{"formula": "K4OI2", "sg": "I4/mmm", "case": "(100) surface, 13.4 Å film", "xc": "DFT-PBE", "valence band maximum below the vacuum level [eV]": 2.9}
{"formula": "ordered InSe0.5S0.5", "sg": "#156", "case": "two-dimensional (2D) nanosheet, 2 layers", "xc": "r2SCAN+D3(BJ)", "valence band maximum below the vacuum level [eV]": 6.0}
{"formula": "tetragonal HfO2 (1 0 0) surface", "case": "5.3 Å film", "xc": "DFT-PBE", "valence band maximum below the vacuum level [eV]": 4.7}
{"formula": "InAlP2", "sg": "Pmc21", "case": "(110) surface, 10.4 Å film", "xc": "HSE03", "valence band maximum below the vacuum level [eV]": 5.8}
{"formula": "Bi3SbSe3Te3", "sg": "Pm", "case": "sheet, 1 layer", "xc": "PBE+D3", "remark": "doubtful", "valence band maximum below the vacuum level [eV]": 5.7}
{"formula": "InBP2", "sg": "R3m", "case": "(11-20) surface, 5.4 Å film", "xc": "optB88-vdW", "valence band maximum below the vacuum level [eV]": 4.4}
{"formula": "chalcopyrite CuGaS2 (1 1 0) surface", "sg": "#122", "case": "9.4 Å film", "xc": "DFT-PBEsol", "valence band maximum below the vacuum level [eV]": 5.4}
{"formula": "ordered Hf0.5Ti0.5S2 (0 1 0) surface", "sg": "#65", "case": "8.4 Å film", "xc": "DFT-PBEsol", "valence band maximum below the vacuum level [eV]": 6.3}
{"formula": "Ga3P3H2", "sg": "#160", "case": "two-dimensional (2D) nanosheet, 2 layers", "xc": "r2SCAN+rVV10", "remark": "doubtful", "valence band maximum below the vacuum level [eV]": 2.7}
{"formula": "diamond-cubic Ge", "sg": "Fd-3m", "case": "(111) surface, 9.9 Å film, hydrogen-capped", "xc": "DFT-PBE", "valence band maximum below the vacuum level [eV]": 4.0}
{"formula": "wurtzite AlSb (10-10) surface", "sg": "#186", "case": "7.5 Å film", "xc": "DFT-PBEsol", "valence band maximum below the vacuum level [eV]": 4.9, "observed": "AlSb (phase not stated): ionisation energy 5.22 eV (photothreshold)"}
{"formula": "InB2N3", "sg": "#167", "case": "two-dimensional (2D) nanosheet, 3 layers", "xc": "PBE+D2", "valence band maximum below the vacuum level [eV]": 5.4}
{"formula": "MoSeTe", "sg": "#12", "case": "two-dimensional (2D) nanosheet, 1 layer", "xc": "rev-vdW-DF2", "valence band maximum below the vacuum level [eV]": 5.2}
{"formula": "ordered CsCl0.5Br0.5 (10-10) surface", "sg": "#166", "case": "4.4 Å film", "xc": "DFT-PBE", "valence band maximum below the vacuum level [eV]": 5.2}
{"formula": "CdHgTe2", "sg": "R3m", "case": "(11-20) surface, 4.7 Å film", "xc": "DFT-PBE", "valence band maximum below the vacuum level [eV]": 5.2}
{"formula": "AlN (10-10) surface", "case": "8.1 Å film", "xc": "PBE+D3(BJ)", "valence band maximum below the vacuum level [eV]": 5.6, "observed": "AlN (P63mc): ionisation energy 9.5 eV (air-exposed epitaxial film, unchanged after sputter and anneal, synchrotron ARUPS)"}
{"formula": "ordered Mg0.8Zn0.2O (1 0 0) surface", "sg": "#12", "case": "8.6 Å film", "xc": "SCAN", "valence band maximum below the vacuum level [eV]": 4.5}
{"formula": "InTeI", "sg": "P21/c", "case": "sheet, 2 layers", "xc": "PBE+rVV10L", "valence band maximum below the vacuum level [eV]": 6.1}
{"formula": "Ge5Si (1 0 0) surface", "sg": "#119", "case": "6.1 Å film, hydrogen-capped", "xc": "DFT-PBE", "valence band maximum below the vacuum level [eV]": 4.7}
{"formula": "Au2S3 (0 1 0) surface", "sg": "#43", "case": "3.6 Å film", "xc": "PBE+D3", "valence band maximum below the vacuum level [eV]": 5.8}
{"formula": "LiBC (11-20) surface", "sg": "#194", "case": "4.1 Å film", "xc": "DFT-PBEsol", "valence band maximum below the vacuum level [eV]": 3.7}
{"formula": "Ga3P2As (0 1 0) surface", "sg": "#44", "case": "17.8 Å film", "xc": "HSE06@PBE", "valence band maximum below the vacuum level [eV]": 5.5}
{"formula": "HfWO4 (1 0 0) surface", "sg": "#31", "case": "6.1 Å film", "xc": "DFT-r2SCAN", "valence band maximum below the vacuum level [eV]": 3.7}
{"formula": "MgV2O6 (0 1 0) surface", "sg": "#12", "case": "3.5 Å film", "xc": "PBE+U", "valence band maximum below the vacuum level [eV]": 7.1}